Computed values

bixbyite In$_{2}$O$_{3}$ in Ia-3, Ag dopant on an In site (Ag$_{\mathrm{In}}$), In site surrounded by 6 O atoms averaging 2.18 Å away, m$_{tot}$(q = +2) = 0 μB, m$_{tot}$(q = +1) = 1 μB
functional: HISS + one-dimensional multiphonon theory with HSE06 coupling
remark: a lower electronic state was found; the host also self-traps holes; the repulsion is overstated; such values missed their lab check badly, and real capture can be far faster
direct multiphonon hole capture cross-section at room temperature, charge state +1: 1.5e-21 cm²